First-principles data

With transition-state theory with Eckart tunneling on PW6B95-D3(BJ)//ωB97X-D3(BJ), we obtain for the vapor-phase oxidative addition (OA) step CuCl + GeH4 → CuH(GeH3)Cl (remark: the same calculation in ωB97M-V missed its lab check on rates; needs a change of spin, so may be far slower; may be far slower at low pressure; a path in another spin may be far faster) a log10 of the rate constant in cm³ molecule⁻¹ s⁻¹ (100 °C, triplet path, high-pressure limit) of -44.0, a log10 of the rate constant in cm³ molecule⁻¹ s⁻¹ (200 °C, triplet path, high-pressure limit) of -37.0, a log10 of the rate constant in cm³ molecule⁻¹ s⁻¹ (300 °C, triplet path, high-pressure limit) of -32.3 and a log10 of the rate constant in cm³ molecule⁻¹ s⁻¹ (400 °C, triplet path, high-pressure limit) of -29.0. Calculations on Mn substituting for Si at the (101) twin boundary in C54 TiSi2 (1.24 solute atoms per nm², with a the shortest axis and c the longest) with r²SCAN yield a shortest Mn-Si distance of 2.48 Å, a shortest Mn-Ti distance of 2.67 Å, a Bader charge of the Mn solute of 0.15 e, an expansion normal to the boundary, relative to the clean one of 0.03 Å and a magnetic moment of the Mn solute of 3.29 μB. With r2SCAN ΔSCF on r2SCAN+rVV10 geometries, we obtain for a Ti atom (in ClTi; bonded to Cl, and to 3 O of the surface) of the adsorbed product of the step O-H* + (O)2TiCl2* → (O)3TiCl* + HCl (earlier: TiCl4 binds at O-H and loses Cl as HCl, then the grafted group loses Cl as HCl to another O-H) on α-Al2O3 (0001) (hydroxylated, bridging OH: 15.3 nm⁻²) (coverage 0.73 per nm²) (remark: not checked against measurements; the product may have lower forms; less sure, as electrons probably drifted into a level that the hole pulls down; less sure for a transition metal in a compound) a core-level Ti 2p3/2 binding-energy shift (relative to Ti bonded to 4 Cl in gaseous TiCl4) of -3.72 eV and a final-state (screening) part of the Ti 2p3/2 shift (relative to Ti bonded to 4 Cl in gaseous TiCl4) of -0.70 eV. Calculations on the reaction SiH2Cl2* → SiH2Cl* + Cl* on Ni/Si-terminated NiSi(111) precovered with 1.3 iPr-amd per nm² (1.54 nm² cell, iPr-amd: N,N'-diisopropylacetamidinate) with rev-vdW-DF2 (remark: this method missed its lab check on clean surfaces' barriers) yield an activation barrier from the adsorbed reactant of 0.53 eV, a reverse activation barrier from the separately adsorbed products of 1.69 eV and an energy of the transition state relative to the gas-phase reactant of 0.01 eV. Calculations on SiMe3(NMe2) adsorbed on α-cristobalite SiO2(101) with 4.9 NH2 per nm² (coverage 0.61 per nm², intact) with r2SCAN+rVV10 (remark: the surface is metastable, as it has a lower form) yield a deformation energy of the surface of 0.02 eV, a deformation energy of the adsorbate of 0.01 eV, an interaction energy of the deformed adsorbate and surface of -0.69 eV and a nonlocal dispersion term of the adsorption energy of -0.35 eV. Calculations on an O vacancy with added 2 F near the interface of SiO2 on Si0.75Ge0.25(001) strained to Si (0.3 Å into the Si0.75Ge0.25 from interface 1) with HSE (remark: one site in one model; shallow levels aren't counted; includes a wider rearrangement of the stack) yield a stable charge across the gap of Si0.75Ge0.25 of 0.00 e. With HSE, we obtain for S on O's site next to a vacancy of O in wurtzite ZnO (space group P63mc) (in the lowest form on its migration path) (remark: a rival form or path lies close; not checked against measurements) a lowest principal value of the elastic dipole (positive if it expands the crystal) (charge +2, Fermi level at the valence band top) of 19.1 eV, a middle principal value of the elastic dipole (positive if it expands the crystal) (charge +2, Fermi level at the valence band top) of 25.0 eV and a highest principal value of the elastic dipole (positive if it expands the crystal) (charge +2, Fermi level at the valence band top) of 26.5 eV. With r2SCAN+rVV10, we obtain for the reaction Si-H + H2S → Si-SH + H2 of one molecule with one Si-H bond in hydrogenated a-Si containing 10 atomic percent hydrogen (represented by H12Si108) (at one 1.5 Å bond picked for a low product, with the attacked Si bonded to 1 H and 3 Si, and the leaving H to 1 Si) (remark: this method missed its lab check on reaction energies; a learned potential made the glass; some cells of the glass have a lower form) a reaction energy (from the free gas and the empty glass, with the by-product removed to the gas, negative if favourable) of -0.67 eV. With ωB97X-D3(BJ), we obtain for the gas-phase formation of W(OH)4Cl2 and HCl from W(OH)3Cl3 and H2O by protonolysis an activation entropy at 298 K and 1 bar (from separated reactants, singlet path) of -165.0 J/(mol K) and a zero-point contribution to the activation enthalpy (from separated reactants, singlet path) of 1.4 kJ/mol. Calculations on gaseous NiCl2(NHMe2) (name: dichloro(dimethylamine)nickel) with G0W0@ωB97X-D3(BJ)//ωB97X-D3(BJ) (remark: not checked against measurements) yield a binding energy of occupied level 7 (counted from the highest, with levels of like energy grouped) of 11.1 eV, a binding energy of occupied level 8 (counted from the highest, with levels of like energy grouped) of 11.2 eV, a binding energy of occupied level 9 (counted from the highest, with levels of like energy grouped) of 11.2 eV, a binding energy of occupied level 10 (counted from the highest, with levels of like energy grouped) of 11.5 eV, a binding energy of occupied level 11 (counted from the highest, with levels of like energy grouped) of 11.6 eV and a binding energy of occupied level 12 (counted from the highest, with levels of like energy grouped) of 11.8 eV. With HSE, we obtain for zinc substituting for aluminum near the interface of amorphous Al2O3 on amorphous InGaZn4O7 (5.1 Å into the amorphous Al2O3 from interface 2, at a site bonded to 5 O, Fermi level at the VBM of amorphous InGaZn4O7, against hcp Zn and fcc Al) (remark: one site in one model; includes a wider rearrangement of the stack; not converged with the cell's size; a hybrid's energy for a metal is a doubtful reference; not checked against measurements) a formation energy (charge +1) of 3.65 eV. With r2SCAN with semicore states, we obtain for an O atom (bonded to 1 In and 2 Zn at 1.90 to 2.09 Å) in amorphous In-Ga-Zn oxide (In:Ga:Zn = 5:1:6) (defect-free, quenched sample 6) (remark: such values missed their lab check; a learned potential made the glass) a quadrupole coupling C_Q of ¹⁷O of -3.17 MHz.